BaPd4B (space group Pnma), neutral interstitial palladium, simulation box of 24 atoms
functional: AM05
D(E) averaged from about 0.4 eV below to about 0.4 eV above E_F: 0.297 states/eV per atom

CdGa5Al5O16 (space group Cm), neutral gallium-site vacancy (site 1 of 4), simulation box of 27 atoms
functional: r2SCAN
total spin magnetic moment of the cell: 3 μB
highest spin magnetic moment among all atomic sites: 0.590 μB

LiPoO2Br (space group P21/m)
functional: HSE06
theoretical E_g^dir: 4.470 eV

BeZnTeS (space group Cm)
functional: HSE06
theoretical electronic band gap: 2.39 eV

ZrVRh6 (space group P4/mmm)
functional: r2SCAN+D3(BJ)
D(E) averaged from about 0.4 eV below to about 0.4 eV above E_F: 0.710 states/eV per atom

ScPdIn5 (space group P4/mmm), tantalum substituting for scandium, 1 in every 4 substituted
functional: WC
remark: doubtful: it includes the strain energy of another functional's geometry
substitution energy E_sub: 2.97 eV

Cd5ZnS5Te (space group Cm)
functional: MACE-MPA-0 (machine-learned potential)
isotropic shear modulus μ (Hill approximation): 13.70 GPa
Young's modulus (Voigt–Reuss–Hill average): 37.45 GPa
Poisson's ratio (Hill): 0.367

ZrTi3N4 (space group I4/mmm), (100) surface, 6.5 Å film
functional: LDA
E_vac − E_F: 3.13 eV

AcZnAsO (space group P4/nmm), (101) face, 3.8 Å slab
functional: HSE06
⟨d_NN⟩: 2.381 angstrom
vertical distance between the film's topmost and bottommost nuclei: 2.183 angstrom
shortest interatomic distance d_min: 2.329 angstrom

Ag3VTe4 (space group P-43m), selenium substituting for tellurium, 1 in every 16 substituted
functional: HSE06
theoretical widest DOS gap near the Fermi level E_F: 1.272 eV
theoretical gap between the highest occupied and lowest unoccupied levels: 1.272 eV

α-PbO2-type tin dioxide (space group Pbcn), rhenium substituting for tin, 1 in every 8 substituted
functional: HSE06
remark: doubtful: differences from other cells or methods may come from unequal k-meshes, smearings or other settings
highest spin magnetic moment among all atomic sites: 1.795 μB

α-gallium oxide, copper substituting for gallium, 1 in every 16 substituted
functional: r2SCAN
lattice constant a: 4.984 angstrom
c-axis length: 13.44 angstrom
average of the 6 shortest interatomic distances from the doping site: 2.001 angstrom
atomic volume change ΔΩ/Ω_0: -0.051 %

niobium digermanide (NbGe2) (space group P6422), (0001) face, 9.0 Å slab
functional: HSE06
D(E) averaged from about 0.2 eV below to about 0.2 eV above E_F: 0.636 states/eV per atom

AlIn2GaN4 (space group I-4)
functional: PBEsol
isotropic shear modulus μ (Hill approximation): 78.81 GPa
Young's modulus (Voigt–Reuss–Hill average): 203.6 GPa
In3GaN4–Al3GaN4 mixing energy (I-42m endmembers as reference): 4.943 meV atom⁻¹
Poisson's ratio (Hill): 0.292
H_V (empirical estimate): 11.90 GPa
aggregate compressional wave velocity V_P: 6.626 km s⁻¹

D03 Fe3Ge, chromium substituting for iron (next to 8 Fe), 1 in every 24 substituted
functional: PBEsol
remark: doubtful: the cell isn't fully relaxed
substitution energy E_sub: 0.45 eV

ZrPd6Bi (space group P4/mmm), cadmium substituting for bismuth, 1 in every 4 substituted
functional: vdW-DF2
remark: doubtful: it includes the strain energy of another functional's geometry
substitution energy E_sub: -1.25 eV

CaPt2O4 (space group P42/mmc), neutral platinum-site vacancy, 28-atom supercell, elemental reference states
functional: r2SCAN
defect formation enthalpy ΔH_f: 3.94 eV

Ca2Al3 (space group Fdd2), (100) surface, 7.6 Å film
functional: TASK
E_vac − E_F: 2.66 eV

MgSbTe2Br (space group C2/m)
functional: MACE-MPA-0 (machine-learned potential)
E_f: -0.69 eV atom⁻¹

RbLi2BiCl6 (space group R-3), (11-20) face, 9.9 Å slab
functional: BLYP+D3(BJ)
remark: doubtful: it includes the strain energy of another functional's geometry
specific surface energy: 0.40 J/m2

Ba4Mg4Bi2SbAsH4 (space group Pm)
functional: PET-OMAD-S (machine-learned potential)
E_f: -0.72 eV atom⁻¹

AuAlSe2 (space group I-42d)
functional: TASK
theoretical electronic band gap: 1.31 eV

Rb2Cu2Mn2TeS3 (space group C2)
functional: PET-OMat-S (machine-learned potential)
remark: not the ground state
cell volume per atom: 24.4 Å^3/atom

Nb2Mo2O11 (space group R-3m), nanosheet, 2-layer slab
functional: optB86b-vdW
ionization energy: 8.87 eV